{"compound": "Mn3Pt", "space_group": "Pm-3n, no. 223", "method": "LDA", "remark": "not the ground state", "density of states N(E) averaged over approximately EF ± 0.2 eV [states/eV per atom]": 1.585, "spin polarisation of the electronic states near the Fermi level [%]": 11.11, "largest single-site spin moment (m_max) [Bohr magnetons]": 0.197, "experiment": "Mn3Pt (phase not stated): ordered moment 3 μB (for Mn, triangular structure, neutron diffraction)"}